Simulation summary

DFT-r2SCAN gives Nb$_2$Ru$_5$Ti$_3$ (P2/m, monoclinic) a mean bond length at the Nb site for 14-fold coordination of 2.884 Å.